Compound & Space group & Method & Highest value of the Brillouin figure n⁷p²/(ρv) [10⁻⁹ m² s/kg] & Pressure coefficient of the mean refractive index [10⁻³ per GPa] & Maximum stress-optic coefficient [per TPa] & Maximum acousto-optic figure of merit M2 for longitudinal waves [10⁻¹⁵ s³/kg] \\
\hline
ReSi2O15P3 & P-1 & r2SCAN+rVV10 & 190.2 & 11.55 & 6.6 & 7.70 \\
Tl2PO3 & Pbca & r2SCAN+rVV10 & 1188 & 42.11 & 23.46 & 105.65 \\
AuLi2I3 & P-42m & r2SCAN+rVV10 & 1418.6 & 67.83 & 59.35 & 193.5 \\
Rb2H2TeSe & C2/m & r2SCAN+rVV10 & 1838.3 & 61.69 & 42 & 177.11 \\